Crystal	Space group	Case	Theory	Remark	Result
AlTa₄C₃	P6₃/mmc	-	DFT-LDA	-	density of states within about 0.4 eV of the Fermi level 0.295 states/eV per atom
B2 iron monosilicide	-	Co_Fe defect, 1 in 16	DFT (r2SCAN)	-	density of states within about 0.4 eV of the Fermi level 0.228 states/eV per atom; spin polarisation near the Fermi level 36.77 %; net spin moment of the cell 1.711 μB; largest spin moment on one atom 0.930 μB
Rh₄Zr₃Mg	R3̄m	-	rMS-RPBEl	-	density of states within about 0.4 eV of the Fermi level 0.747 states/eV per atom
W₃TaSSe₇	Pm	neutral Seᵢ defect, 24-atom cell	hybrid DFT (HSE06)	doubtful: the cells may differ in a second way, such as a distortion that only some of them made, so their differences needn't come from the stated change	density of states within about 0.4 eV of the Fermi level 0.168 states/eV per atom
Co7Ga	Fm-3m	-	DFT-LDA	-	density of states within about 0.4 eV of the Fermi level 1.555 states/eV per atom; spin polarisation near the Fermi level -49.69 %; largest spin moment on one atom 1.433 μB
Y2Pt3AuAl4	P-4m2	-	vdW-DF2	-	density of states within about 0.4 eV of the Fermi level 0.588 states/eV per atom
Mo₂MgSi₂	P4/mbm	Ti_Mo defect, 1 in 12	DFT-LDA	-	density of states within about 0.4 eV of the Fermi level 0.287 states/eV per atom
iridium oxide	P4₂/mnm	Ca_Ir defect, 1 in 8	MS2	-	density of states within about 0.4 eV of the Fermi level 0.524 states/eV per atom
Ba2Ag4Bi3Sb	C222	-	hybrid DFT (HSE06)	-	density of states within about 0.4 eV of the Fermi level 0.282 states/eV per atom
BiSn₄In₁₀	I4/m	-	HSEsol	doubtful	density of states within about 0.4 eV of the Fermi level 0.397 states/eV per atom
hexagonal Sb₂Te	P3̄m1	-	BEEF-vdW	-	density of states within about 0.4 eV of the Fermi level 0.152 states/eV per atom
Al₃Cu₄	R3̄	neutral Hᵢ defect, 28-atom cell	HISS	-	density of states within about 0.4 eV of the Fermi level 0.145 states/eV per atom